Simulation summary

With r2SCAN-D4//PBE0-D3(BJ), we obtain for the gas-phase reaction SnMe4 + NH3 → SnMe3(NH2) + CH4 (remark: not checked against measurements) a molar enthalpy of reaction, Δ_rH_m, at 298 K of -24.4 kJ mol⁻¹.